Computed values

association complex formed by HfH2F2 and BH3 in the gas phase before they exchange ligands to yield HfH3F and BH2F, singlet by ωB97X-D3(BJ) → Hf–F distance (bond broken in the reaction) 1.90 Å, Mayer bond order of the reaction's scissile Hf–F bond 1.03, B–H distance (bond broken in the reaction) 1.26 Å, Mayer bond order of the reaction's scissile B–H bond 0.68, r_Hf–H (bond formed during the reaction) 2.12 Å, MBO(Hf–H) for the bond formed during the reaction 0.29